First-principles data

* Cu2ZnSnSe3Te in Cm, As substituting for Te, 1 in 4: HSE substitution energy 1.1 eV
* Zr3S5Se in No. 1, Te_{Se}, sublattice concentration 1/4: MACE-MPA-0+D3(BJ) (machine-learned potential) substitution energy 0.8 eV